- V5Mn6Ge (#65): PET-OMat-S (machine-learned potential) volume 11.9 Å³/atom
- Y3C2 (#166), (11-20) surface plane, 3.6 Å thick film: GGA-PBEsol density of states within about 0.2 eV of the Fermi level 0.622 states/eV per atom
- AgGaSTe (#9), (010) surface plane, 4.2 Å thick film: HISS electron affinity 3.23 eV
- RbInMo2O8 (#164), S_O defect (1-fold site), 1 of 24 replaced: HSE calculated widest gap near the Fermi level 4.327 eV, calculated gap between filled and empty levels 4.327 eV
- Ta6Mo (#148), (10-11) surface plane, 8.2 Å thick film: GGA-PBEsol calculated band gap 0.00 eV
- Y2AgAl8 (Cmmm), Sn substituting for Al (site 2 of 3), 1 in 24: MS-PBEl (remark: doubtful: it includes the strain energy of another functional's geometry) substitution energy 0.16 eV
- RbC (#62), V_C^{×} defect (5-fold site), rubidium-rich, 32 atoms/cell: GGA-PBEsol defect formation energy 4.07 eV
- YRhSb (#216), (110) surface plane, 4.6 Å thick film: N12 calculated band gap 0.00 eV
- ordered Mg0.4Zn0.6S0.6Te0.4 (#160), (11-20) surface plane, 4.1 Å thick film: WC electron affinity 2.56 eV
- Sr2NiH5 (#107), Sr_i^{×} defect, 32-atom supercell, elemental reference states: GGA-PBEsol defect formation energy 2.04 eV
- Ra2PdO3 (#71), (010) surface plane, 8.2 Å thick film: r2SCAN+D3(BJ)-ATM surface energy 0.99 J/m2
- CuZn3Ga (#63), (100) surface plane, 4.3 Å thick film: MS1 density of states within about 0.2 eV of the Fermi level 0.387 states/eV per atom